- Ge(111), with one H on each top Ge atom, after replacing 2.4 H per nm² by Br, removal of one surface atom as GeBr2(g), 1.25 nm² cell: r2SCAN+rVV10 (remark: not checked against measurements; an upper bound) lowest-energy removal cost among the sites examined, any ligands taken off the surface 4.89 eV